crystal & space group & system & functional & remark & result \\
\hline
Y2Ni4CuAs3 & P-4m2 & neutral Va_As defect (4-fold site), 30-atom cell, μi = μi(pure element) & LDA & doubtful: it includes the strain energy of another functional's geometry & E_f 3.98 eV \\
rhombohedral LaGaO3 & R-3c & Eu substituting for La, 25% Eu & optB88-vdW+U & - & net spin magnetization integrated over the cell 6 μB; maximum local spin moment 5.940 μB \\
Ta2Mo2C3 & C2/m & (010) surface, 7.7 Å film & mBEEF & - & work function 3.96 eV \\
Sc3BSn & R-3m & Pb substituting for Sn, 1 in 7 & PBEsol & - & substitution energy 0.43 eV \\